tetragonal MnCuAs (P4/nmm)
functional: r2SCAN meta-GGA
crystal density: 7.09 g/cm^3
signed distance to the hull of all other phases (positive above): 54 meV atom⁻¹
E_coh per atom: 3.57 eV atom⁻¹
electronic DOS g(EF): 0.13 per eV per atom

MnAlSi (P4/nmm)
functional: r2SCAN meta-GGA
crystal density: 5.11 g/cm^3
signed distance to the hull of all other phases (positive above): -51 meV atom⁻¹
E_coh per atom: 4.15 eV atom⁻¹